Simulation summary

We ran r²SCAN+rVV10 on BaBi (C2/m, #12) and found that its partial DOS of Ba 5d states at E_F per eV and Ba atom is 0.11, its partial DOS of Bi 6s states at E_F per eV and Bi atom is 0.016 and its partial DOS of Bi 6p states at E_F per eV and Bi atom is 0.20.
When Ba3SrGa2 (Pmc2_1, #26) is calculated with r2SCAN, the partial DOS of Ba 5d states at E_F per eV and Ba atom is 0.66, the partial DOS of Sr 4d states at E_F per eV and Sr atom is 0.53, the partial DOS of Ga 4s states at E_F per eV and Ga atom is 0.014 and the partial DOS of Ga 4p states at E_F per eV and Ga atom is 1.42.
When Sr2Ga5Al3 (Ibam, #72) is calculated with r2SCAN, the partial DOS of Sr 4d states at E_F per eV and Sr atom is 0.15, the partial DOS of Ga 4s states at E_F per eV and Ga atom is 0.052, the partial DOS of Ga 4p states at E_F per eV and Ga atom is 0.17 and the partial DOS of Al 3p states at E_F per eV and Al atom is 0.17.
When CaAsI (P2_1/m, #11) is calculated with r²SCAN+rVV10, the partial DOS of Ca 3d states at E_F per eV and Ca atom is 0.076, the partial DOS of As 4s states at E_F per eV and As atom is 0.005, the partial DOS of As 4p states at E_F per eV and As atom is 0.11 and the partial DOS of I 5p states at E_F per eV and I atom is 0.002.
We ran r2SCAN on Y2CuAu (P2_1/m, #11) and found that its partial DOS of Y 4d states at E_F per eV and Y atom is 1.03, its partial DOS of Cu 3d states at E_F per eV and Cu atom is 0.061 and its partial DOS of Au 5d states at E_F per eV and Au atom is 0.043.
When LaNi5Al7 (Imm2, #44) is calculated with r2SCAN, the partial DOS of La 5d states at E_F per eV and La atom is 0.53, the partial DOS of La 4f states at E_F per eV and La atom is 0.042, the partial DOS of Ni 3d states at E_F per eV and Ni atom is 0.41 and the partial DOS of Al 3p states at E_F per eV and Al atom is 0.22.
When LuRuB4 (Pbam, #55) is calculated with r2SCAN, the partial DOS of Lu 5d states at E_F per eV and Lu atom is 0.11, the partial DOS of Lu 4f states at E_F per eV and Lu atom is 0.004, the partial DOS of Ru 4d states at E_F per eV and Ru atom is 0.40 and the partial DOS of B 2p states at E_F per eV and B atom is 0.074.
We ran r2SCAN on NpIr3B2 (P6/mmm) and found that its partial DOS of Np 6d states at E_F per eV and Np atom is 0.14, its partial DOS of Np 5f states at E_F per eV and Np atom is 0.35, its partial DOS of Ir 5d states at E_F per eV and Ir atom is 0.39 and its partial DOS of B 2p states at E_F per eV and B atom is 0.13.
We ran r2SCAN on Bi6Ti3RuO18 (P1, #1) and found that its partial DOS of Bi 6s states at E_F per eV and Bi atom is 0.037, its partial DOS of Bi 6p states at E_F per eV and Bi atom is 0.014, its partial DOS of Ti 3d states at E_F per eV and Ti atom is 0.032, its partial DOS of Ru 4d states at E_F per eV and Ru atom is 1.36 and its partial DOS of O 2p states at E_F per eV and O atom is 0.15.
When Ti4AlC2Bi (P-6m2, #187) is calculated with r2SCAN, the partial DOS of Ti 3d states at E_F per eV and Ti atom is 0.61, the partial DOS of Al 3p states at E_F per eV and Al atom is 0.15, the partial DOS of C 2p states at E_F per eV and C atom is 0.039, the partial DOS of Bi 6s states at E_F per eV and Bi atom is 0.024 and the partial DOS of Bi 6p states at E_F per eV and Bi atom is 0.29.
We ran r2SCAN on YZr2Si2 (P4/mbm, #127) and found that its partial DOS of Y 4d states at E_F per eV and Y atom is 1.18, its partial DOS of Zr 4d states at E_F per eV and Zr atom is 1.15 and its partial DOS of Si 3p states at E_F per eV and Si atom is 0.20.
When LaAu3Ga2 (C2/m, #12) is calculated with r2SCAN, the partial DOS of La 5d states at E_F per eV and La atom is 0.90, the partial DOS of La 4f states at E_F per eV and La atom is 0.098, the partial DOS of Au 5d states at E_F per eV and Au atom is 0.12, the partial DOS of Ga 4s states at E_F per eV and Ga atom is 0.054 and the partial DOS of Ga 4p states at E_F per eV and Ga atom is 0.56.
When YbCu4Cd (F-43m) is calculated with r2SCAN, the partial DOS of Yb 5d states at E_F per eV and Yb atom is 1.03, the partial DOS of Yb 4f states at E_F per eV and Yb atom is 1.28, the partial DOS of Cu 3d states at E_F per eV and Cu atom is 0.17 and the partial DOS of Cd 4d states at E_F per eV and Cd atom is 0.006.
We ran r2SCAN on BaMg4In2 (P42/mnm) and found that its partial DOS of Ba 5d states at E_F per eV and Ba atom is 0.83, its partial DOS of In 5s states at E_F per eV and In atom is 0.052 and its partial DOS of In 5p states at E_F per eV and In atom is 1.10.
We ran r2SCAN on Zr5Sn3N (P6_3/mcm, #193) and found that its partial DOS of Zr 4d states at E_F per eV and Zr atom is 0.78, its partial DOS of Sn 5s states at E_F per eV and Sn atom is 0.005, its partial DOS of Sn 5p states at E_F per eV and Sn atom is 0.11 and its partial DOS of N 2p states at E_F per eV and N atom is 0.084.
We ran r²SCAN+U+rVV10 on FeI2F2 (Cmmm) and found that its partial DOS of Fe 3d states at E_F per eV and Fe atom is 0.019, its partial DOS of I 5p states at E_F per eV and I atom is 0.25 and its partial DOS of F 2p states at E_F per eV and F atom is 0.006.